DFT results

r2SCAN+rVV10 gives Co₂VTe₂ (No. 62) (remark: the magnetic order is undecided) a net spin moment of 0.00 μ_B/atom.
r2SCAN+rVV10 gives W₂CuAl₅ (No. 123) a net spin moment of 0.00 μ_B/atom.
r2SCAN meta-GGA predicts that K₆PdPb₂ (No. 166) has a net spin moment of 0.00 μ_B/atom.
DFT (PBEsol) predicts that SrCu₄Sn₂ (No. 140) has a net spin moment of 0.00 μ_B/atom.